At the r²SCAN with HSE06 band edges level, a nitrogen atom occupying an oxygen lattice site in hafnium oxide (No. 137) (remark: an unsure finite-size correction; a charge may not be stable; the host's gap may be too narrow; this method missed its lab check) shows a (5+/4+) transition level above the valence band of 1.73 eV and a (5+/4+) transition level below the conduction band of 4.63 eV.
At the r²SCAN+rVV10 level, a neutral Ge atom on Ga's site in GaN(0001):H (θ_H = 0.75 ML, cell area 1.05 nm²) (remark: this method missed its lab check; the polar slab has an unscreened field; the reference has a trapped carrier, so it depends on that one's depth) shows a segregation energy from the fifth atomic layer to the top atomic layer (a covered site) (negative if favourable) of -0.92 eV, a segregation energy from the fifth atomic layer to the top atomic layer (a threefold site) (negative if favourable) of -1.04 eV and an energy of segregation to atomic layer 3 from atomic layer 5 (negative values favor segregation) of -0.44 eV.
At the HSE06 + transition-state theory with r²SCAN prefactors level, H interstitial in 2:1:1 (In:Ga:Zn) amorphous In-Ga-Zn oxide (171-atom cell, configuration 6) (remark: a learned potential made the glass; the activation energy is too high, to judge by measurements) shows a log D (base 10, D in cm²/s) for the +1 charge state at 100 °C of -17.5, a log D (base 10, D in cm²/s) for the +1 charge state at 200 °C of -14.1, a log D (base 10, D in cm²/s) for the +1 charge state at 300 °C of -11.9 and a log D (base 10, D in cm²/s) for the +1 charge state at 400 °C of -10.4.
According to DFT (r2SCAN), diffusion of interstitial molybdenum in zirconium nitride (No. 225) has a Bader atomic charge of molybdenum in the transition-state configuration of 0.15 e, a magnetic moment of Mo at the transition state of 0.0 Bohr magnetons, a relaxation volume at the saddle point of 26.1 Å^3, a closest Mo-N contact in the saddle-point configuration of 2.06 Å and a closest Mo-Zr contact in the saddle-point configuration of 2.26 Å.
According to LAK on r²SCAN geometries, a Ga atom (bonded to 4 O; to 5 O without the defect; 2.46 Å from the defect) at an O vacancy holding two H (charge +2; as one H on metal and a hydroxyl; the missing O was bonded to 1 In and 2 Ga; nearest metals Ga at 2.0 Å, In at 2.0 Å, Ga at 2.5 Å, Zn at 3.5 Å and Ga at 3.5 Å) in amorphous In-Ga-Zn oxide (In:Ga:Zn = 2:3:1) (remark: such values missed their lab check; a learned potential made the glass) has a ⁷¹Ga quadrupole coupling constant (C_Q) of 12.0 MHz.
According to HSE06 ΔSCF, a Ga atom (bonded to 3 N at 1.86 to 1.87 Å; 2.4 Å from the defect's centre; 1.7 Å into the GaN from the interface at the N face (000-1) of GaN) at an N vacancy (charge +3; 0.9 Å into the GaN from the interface at the N face (000-1) of GaN) in a stack of pseudomorphic Al0.25Ga0.75N on GaN(0001) (remark: atoms' shifts narrowly missed their lab check; one small model of the interface; the alloy is an ordered stand-in) has a Ga 2p core-level shift relative to the same atom in the defect-free structure of 1.92 eV.
According to PBEsol on r²SCAN+rVV10 geometries, a shorted capacitor of tetragonal (P4mm) BaTiO3 (001) between SrO-ended SrRuO3(001) electrodes (17 cation planes thick, ending in TiO2, cubic perovskite SrRuO3 strained to fit the film, abrupt single-domain model, with Hf in place of all the outermost cations at its top interface) (remark: not checked against measurements) has an energy of the up-polarized state relative to the down-polarized state of 0.03 J/m².
According to hybrid DFT (HSE06), diffusion of interstitial iron in α-quartz silica (No. 154) (path: the lowest for long-range travel along one line, charge +2) (remark: the supercell may bias an open shell's anisotropy; not checked against measurements) has a lowest eigenvalue of the saddle-point elastic dipole tensor relative to the orientation-averaged ground state (positive for lattice expansion) of -2.4 eV, a ΔP<sub>2</sub> (ΔP<sub>1</sub> ≤ ΔP<sub>2</sub> ≤ ΔP<sub>3</sub>), principal values of the saddle-point elastic dipole minus the orientation-averaged ground-state dipole, positive = expansive of 1.2 eV and a max. principal value of the migration dipole tensor, transition state minus orientational average of the ground state (> 0 for expansion) of 2.1 eV.
At the optB88-vdW//rev-vdW-DF2 level, the elementary step CH<sub>2</sub>CCH* + * → CH<sub>2</sub>C* + CH* on Co(0001) (remark: not checked against measurements) shows a reaction energy with each species adsorbed separately of 0.26 eV.
According to HSE06 on r²SCAN geometries, an O atom (bonded to 3 Ga and 1 Zn at 1.88 to 2.11 Å) in amorphous In-Ga-Zn oxide (In:Ga:Zn = 1:4:1) (defect-free, quenched sample 1) (remark: such values missed their lab check; a learned potential made the glass) has a C_Q(¹⁷O) of -2.02 MHz.
At the r²SCAN on r²SCAN+rVV10 geometries level, substitutional lanthanum at the Hf site in the 180° polarization domain wall lying on (010) in Pca2_1 HfO<sub>2</sub> (Pbca-like wall, tetragonal mode reversed, polar layers in registry, charge state -1, defect at (0, 0, 0) in the nonpolar parent cell, one defect per 53 Å² of wall, wall motion with O passing through the cation plane) (remark: not checked against measurements; uncorrected for its images' field, which can attract the wall) shows a barrier to the wall stepping through the defect in the more favorable direction of 0.867 eV, an E<sub>b</sub> (wall step through the defect, harder direction) of 0.952 eV, an overall barrier to wall passage through the defect, lower-barrier direction of 0.977 eV and a largest overall uphill energy for the domain wall to get past the defect, harder of the two directions of 1.059 eV.
At the r²SCAN+rVV10 level, a free-standing (100) slab of antipolar orthorhombic (Pbca) Hf<sub>0.5</sub>Zr<sub>0.5</sub>O<sub>2</sub> with 6 cation layers (clean film at a biaxial strain of +1.5%, Hf planes alternating with Zr planes, indexed to a 10.0 × 5.2 × 5.1 Å bulk cell) (remark: not checked against measurements) shows a ⟨q<sub>Bader</sub>⟩ of cations in cation layer 1 (surface layer = 1, average of both faces) of 2.58 e, a ⟨q<sub>Bader</sub>⟩ of cations in cation layer 2 (surface layer = 1, average of both faces) of 2.66 e and a ⟨q<sub>Bader</sub>⟩ of cations in cation layer 3 (surface layer = 1, average of both faces) of 2.67 e.
At the DFT (LDA) level, polar orthorhombic (Pca21) ZrO2 with Sc on 6.25% of the cation sites and compensating vacancies on 1.56% of the O sites ((111) film at +2% biaxial strain, one quasi-random Zr30Sc2O63 cell) (remark: not checked against measurements) shows a lattice parameter a of 5.239 Å, a b-axis length of 5.050 Å and a unit-cell edge c of 5.078 Å.
At the optB88-vdW//rev-vdW-DF2 level, the reaction Ti(CH3CH(CH2)CH3)I3* + H* → TiI3* + CH3CH(CH3)CH3* on Al-terminated γ-TiAl(110) (remark: this method puts whole depositions too far uphill) shows a reaction energy with each species adsorbed separately of -0.20 eV.
According to DFT (r2SCAN), polar orthorhombic (Pca21) HfO2 with N on 3.12% of the anion sites and F on 3.12% of the anion sites (fully relaxed (zero stress), Hf<sub>32</sub>O<sub>60</sub>N<sub>2</sub>F<sub>2</sub> supercell, single ferroelectric domain, Voigt axes 1 ∥ long lattice vector and 3 ∥ P counted from fluorite) (remark: not checked against measurements) has a piezoelectric strain coefficient d<sub>33</sub> of -0.9 pm/V, a piezoelectric strain coefficient d<sub>31</sub> of -3.6 pm/V, a piezoelectric strain coefficient d<sub>32</sub> of -1.8 pm/V, a piezoelectric strain coefficient d<sub>15</sub> of -3.2 pm/V, a piezoelectric strain coefficient d<sub>24</sub> of 6.1 pm/V and a thin-film piezoelectric coefficient d33,f along c, substrate-clamped of -2.41 pm/V.
According to DFT (r2SCAN), a hydrogen atom occupying a phosphorus lattice site in zinc blende boron phosphide (No. 216) (neutral charge state, relaxed off-site H configuration) has a H self-force constant along the softest principal axis of 2.8 eV/Å², a H self-force constant in the principal direction of intermediate stiffness of 2.8 eV/Å² and a largest eigenvalue of the on-site force-constant matrix of H of 24.8 eV/Å².
According to ωB97X-D3(BJ), the transition state of the gas-phase reaction CoCp(CO)2 + Si(CH3)(OSiH3)3 → Co(CH3)(CO)2 + Si(OSiH3)3(cyclo[CHCHCHCHCH]) (singlet path, step 1 of 2; second reactant: a molecular model of a methyl; surface modeled: a low-k organosilicate) has a modulus of the imaginary frequency ω‡ of 78 cm^-1, a length of the extra cobalt-silicon bond connecting the two reaction partners of 2.31 Å, a bond order (Mayer) of the additional Co···Si bonding interaction between the reactants of 0.52 and a total Hirshfeld charge of the reactant 1 fragment of 0.01 e.
At the HSE06 on r²SCAN+rVV10 geometries level, Sn-doped orthorhombic Pbcn HfO<sub>2</sub> with 12.5% of cation sites doped (zero stress, one Hf<sub>28</sub>Sn<sub>4</sub>O<sub>64</sub> special quasirandom structure (SQS)) (remark: not checked against measurements) shows a highest occupied electronic level measured from that of the polar Pca2_1 structure, with energies lined up at the anions of -0.37 eV and a ΔE<sub>C</sub> relative to the polar Pca21 phase (aligned at the anions) of 0.01 eV.
According to r²SCAN with semicore states, an O atom (bonded to 1 In, 1 Ga and 1 Zn at 1.80 to 2.25 Å) in a-InGaZnO<sub>4</sub> (cooling rate 270 K/ps) (defect-free, melt-quenched sample 4) (remark: such values missed their lab check; a learned potential made the glass; the sign means little, as η is near 1) has a C_Q(¹⁷O) of 4.28 MHz.
At the DD-r²SCAN level, antisite nitrogen on the silicon sublattice in beta-silicon nitride (total spin moment of 0 μB in the -1 charge state and 1 μB in the -2 charge state) (remark: such values missed their lab check) shows a photon energy of vertical emission on electron capture at charge -1, if radiative of 2.43 eV, a vertical absorption energy for exciting an electron from the defect at charge -2 to the conduction band of 4.80 eV, a vertical photoluminescence energy for hole capture at charge -2 of 2.15 eV and a vertical optical transition energy for hole ionization at q = -1 of 4.52 eV.
According to PBE0-D3(BJ), the gas-phase reaction SiH2(NMe2)2 → SiH3(NMe2) + MeN=CH2 (remark: not checked against measurements) has a 298 K reaction enthalpy of 171.0 kJ mol⁻¹ and an entropy change of the reaction at 298 K and 1 bar of 175 J/(mol K).
At the transition-state theory with Eckart tunneling on ωB97M-V//ωB97X-D3(BJ) level, the gas-phase reaction Hf(CH3)2Cp2 + cyclo[OSiH2OSiH2OSiH2] → Hf(OSiH2OSiH2OSiH2CH3)(CH3)Cp2 (second reactant: a molecular model of a siloxane ring of three Si; surface modeled: silica) (remark: not checked against measurements) shows a log10 of the high-pressure-limit rate constant (cm³ molecule⁻¹ s⁻¹) at 100 °C of -27.9, a log10 of the high-pressure-limit rate constant (cm³ molecule⁻¹ s⁻¹) at 200 °C of -25.6, a log10 of the high-pressure-limit rate constant (cm³ molecule⁻¹ s⁻¹) at 300 °C of -24.1 and a log10 of the high-pressure-limit rate constant (cm³ molecule⁻¹ s⁻¹) at 400 °C of -23.1.
According to DFT (r2SCAN), a suspended (10-10)-oriented film, 1.78 nm in thickness, of tantalum nitride (No. 187) (14 atomic planes, asymmetric terminations, upper face ending in Ta, 300 K, conduction in the [0001] direction, site-projected within atomic spheres) has a ballistic conductance projected onto layer 13 from the top (Ta), normalised to the total of 9.7 % and a ballistic conductance projected onto layer 14 from the top (N), normalised to the total of 6.0 %.
According to scalar-relativistic ωB97M-V, the isolated neutral Li–Cu diatomic system (state: lowest found, energy reference: free atoms) (remark: not checked against measurements) has an interatomic potential energy U(r) at r = 1.3 Å of 3.074 eV, an interatomic potential energy U(r) at r = 1.4 Å of 1.558 eV, an interatomic potential energy U(r) at r = 1.5 Å of 0.470 eV, an interatomic potential energy U(r) at r = 1.6 Å of -0.321 eV and an interatomic potential energy U(r) at r = 1.8 Å of -1.307 eV.